Crystal, Symmetry, System, observed, Theory, Result
GaBa2PO6, "Pmm2, no. 25", -, -, PBE, density 5.607 g/cm³; mean distance to the nearest neighbour 1.919 Å; lattice constant a 3.689 Å; lattice constant b 7.468 Å; lattice constant c 5.068 Å; mean distance from the P site to its 5 nearest neighbours 1.693 Å
ordered K0.5Na0.5Br, "P-3m1, no. 164", -, -, r2SCAN, density 2.981 g/cm³; mean distance to the nearest neighbour 3.085 Å; lattice constant a 4.331 Å; lattice constant c 7.610 Å; mean distance from the Na site to its 6 nearest neighbours 3.023 Å
Mn3PtZn4, Cmmm, spins alternating (100) planes, -, PBEsol, density 9.754 g/cm³; mean distance to the nearest neighbour 2.617 Å
B2 RhFe, "Pm-3m, no. 221", -, "a = 2.99 Å (CsCl-type, powder, 298 K, 52.0 at.% Rh, annealed, faint traces of fcc phase, X-ray diffraction)", PBE, density 9.682 g/cm³; mean distance to the nearest neighbour 2.605 Å; lattice constant a 3.008 Å; mean distance from the Fe site to its 8 nearest neighbours 2.605 Å